Simulation summary

AsCl3 adsorbed on bare Cu(111), coverage 1.14 per nm², intact / r²SCAN+rVV10 (remark: at best metastable, as a reacted form is lower in r2SCAN+rVV10) / shortest adsorbate–surface Cl–Cu distance: 2.49 Å / shortest adsorbate–surface As–Cu distance: 2.32 Å / largest Δr(As–Cl) upon adsorption: 0.146 Å